Si diffusion step along Si⁰–Si³⁺–O in SiO2/Si(110) interface model A (entry 7, d(Si–Si) = 2.34 Å, ∠Si–O–Si = 131°) by HSE06 (CP2K, on a learned potential's structure) => energy change in the hop 0.130 eV
O jump via O-Si(IV)-O in model B of amorphous SiO2 (around site 1, Si-O-Si bond angles 117° and 130°) by HSE06 (CP2K, on a learned potential's structure, auxiliary basis: admm-tz2p, cutoff ry: 800) => energy change in the hop -0.08 eV
Ge hopping along O-Si⁴⁺-O in amorphous SiO2, model E (around 25: Si-O-Si 120° and 124°) at +1.5% strain by hybrid DFT (HSE06) => energy change in the hop 0.430 eV